DFT results

1. chalcopyrite AgGaS2 (I-42d), (101) surface, ending in Ag over S, from the bulk band edges: r²SCAN EA 4.18 eV